the BaMgBiH (100) surface [P4/nmm, No. 129] (7.1 Å film) was studied in HSE06, where its VBM depth below vacuum equals 3.67 eV.
Within PBEsol, the lithium cadmium borate (110) surface [P-1, No. 2] (4.4 Å film) is found to have a VBM depth below vacuum of 5.30 eV.
An atomically thin sheet of RhSbS3 [P2_1/m, No. 11] (1 layer) was studied in LDA, where its VBM depth below vacuum equals 5.12 eV.
the Pb2HgO2Cl2 (110) surface [C2/m, No. 12] (11.0 Å film) was studied in r2SCAN, where its VBM depth below vacuum equals 6.39 eV.
A sheet of Mo2S3Te [P2/m] (3 layers) was studied in r2SCAN+D3(BJ) (remark: doubtful), where its VBM depth below vacuum equals 5.54 eV.
Within HSE06, the AuSnSbTe3 (010) surface [P2_1/m, No. 11] (4.3 Å film) is found to have a VBM depth below vacuum of 5.16 eV.
Within PBEsol, the LiAuC2 (11-20) surface [P-6m2, No. 187] (5.6 Å film) is found to have a VBM depth below vacuum of 5.76 eV.
Within rev-vdW-DF2, an atomically thin sheet of ZrSn4S10 [C2/m, No. 12] (2 layers) is found to have a VBM depth below vacuum of 6.76 eV.
The (110) surface of Ti2RuNiSb2 [I-42d] (10.6 Å film) was studied in r2SCAN+rVV10, where its VBM depth below vacuum equals 4.35 eV.
An atomically thin sheet of Hf3ZrSe6Te2 [Cm, No. 8] (2 layers) was studied in r2SCAN, where its VBM depth below vacuum equals 5.23 eV.
the 2H delafossite YCuO2 (11-20) surface (7.0 Å film) was studied in HISS, where its VBM depth below vacuum equals 5.33 eV.
Within r2SCAN+rVV10, the CsVSSe2 (010) surface [P-1, No. 2] (6.6 Å film) is found to have a VBM depth below vacuum of 4.25 eV.
Within r2SCAN+D3(BJ), an atomically thin sheet of Hf3Ti2S2Se8 [C2/m, No. 12] (2 layers) is found to have a VBM depth below vacuum of 5.74 eV.
the InAlSe2 (010) surface [P-1, No. 2] (20.2 Å film) was studied in TM, where its VBM depth below vacuum equals 5.00 eV.
An atomically thin sheet of LaTlI was studied in HISS, where its VBM depth below vacuum equals 4.29 eV.
the AgTl2CrCl6 (010) surface [C2/m, No. 12] (10.3 Å film) was studied in r2SCAN, where its VBM depth below vacuum equals 6.85 eV.
the Mg2HgZnS4 (11-20) surface [P3m1, No. 156] (9.9 Å film) was studied in HSE06, where its VBM depth below vacuum equals 6.43 eV.
Within HSE03, the VSiO3 (001) surface [C2/c, No. 15] (5.0 Å film) (remark: not the ground state) is found to have a VBM depth below vacuum of 5.33 eV.
the Ag2AuGaF6 (010) surface [C2/m, No. 12] (17.1 Å film) was studied in WC, where its VBM depth below vacuum equals 6.43 eV.
the ScAgTe2O8 (010) surface [Cmmm, No. 65] (7.1 Å film) was studied in r2SCAN, where its VBM depth below vacuum equals 5.88 eV.
the BaCuBiSe3 (010) surface [P2_1/m, No. 11] (4.2 Å film) was studied in HSE06, where its VBM depth below vacuum equals 4.85 eV.
the WC-type ZrSe (11-20) surface [P-6m2, No. 187] (21.2 Å film) was studied in HSE06, where its VBM depth below vacuum equals 3.34 eV.
An atomically thin sheet of Sn2GeS2Se4 was studied in WC, where its VBM depth below vacuum equals 5.94 eV.
the Ge3Se2Te (010) surface [P2_1/m, No. 11] (10.1 Å film) was studied in WC, where its VBM depth below vacuum equals 4.70 eV.